Computed values

Task: estimate the HSE result for HfGe7O16 (Fmmm).
Answer: theoretical bandgap 3.67 eV

Q: What does HSE give for Li2HfN2 (P-3m1)?
A: The theoretical smallest direct gap is 3.86 eV.

Q: What does r2SCAN+rVV10 give for HgCd4Se5 (P3m1)?
A: The bulk modulus B0 is 54 GPa.

Q: What does r²SCAN give for a dilute Cu solute in Os5B6 (No. 194)?
A: The solution energy of Cu is 2.11 eV, the copper solution energy E_sol at saturation is 2.11 eV, the change in supercell volume due to one Cu atom is -1.0 Å^3 and the solution enthalpy difference (at saturation minus from the element) is 0.00 eV.

Task: estimate the r2SCAN+rVV10 result for a neutral tellurium monovacancy in Te2Se (No. 186).
Answer: ΔM_tot per vacancy 0.00 Bohr magnetons

Task: estimate the r²SCAN result for NaRhSn (No. 129).
Answer: heat of formation -0.42 eV atom⁻¹

Q: What does r2SCAN+rVV10 give for an interstitial hydrogen atom in ZnGa2SnAs4 (No. 82) (remark: may include the filling of a band)?
A: The binding energy of a single interstitial H atom is -1.53 eV.

Task: estimate the r2SCAN+rVV10 result for Mg2Cd3TeS4 (No. 119).
Answer: rigidity modulus 16 GPa and elastic modulus (E) 44 GPa